DFT results

PBEsol ΔSCF on r²SCAN geometries predicts that the silicon-zinc pair (Si_Ga–Zn_Ga) in indium gallium zinc oxide (space group P2/m, no. 10) (Ga and Zn ordered in rows, charge 0, atom: Zn with 5 O at 1.98 to 2.22 Å, part of the defect) (remark: such values missed their lab check, which had only other elements) has a Zn 2p core-level binding energy shift from the defect-free crystal of -0.05 eV.